DFT results

Al₂Ga₂TeSe₅ (#1) by DFT-r2SCAN => energy of mixing from GaAlTe3 and GaAlSe3 in the Cc structure 14.28 meV/atom